[DD-RSH-CAM+SOC] cubic Y2MgO4 (Fd-3m): calculated energy band gap = 7.17 eV
[HSEsol] monoclinic Al6InSb3As4 (C2/m), at 2 GPa: mean atomic volume = 20.0 Å^3/atom